Calculated properties

## hexagonal La2O3 (P-3m1), Y on La's site next to a vacancy of O, charge -1, spin 1/2, on the O site with 6 La at a mean 2.73 Å, about C1 symmetry, nucleus: La with 7 O at 2.36 to 2.84 Å, with the most spin
r²SCAN on HSE06 geometries results
remark: this charge is never the stable one; the defect's images may have set the spin's place; the isotropic part lacks core polarization
isotropic ¹³⁹La hyperfine coupling a: -4.47 MHz
axial ¹³⁹La hyperfine coupling b (A∥ = a + 2b): 4.48 MHz